First-principles data

Li₈SiO₆ (octalithium silicate) [P6₃cm], at a temperature of 600 K
functional: r²SCAN
frequency below which heat is carried (50%): 103 cm-1
frequency below which heat is carried (90%): 202 cm-1

WC-type molybdenum mononitride [P-6m2], at a temperature of 600 K
functional: r²SCAN
frequency below which heat is carried (50%): 145 cm-1
frequency below which heat is carried (90%): 245 cm-1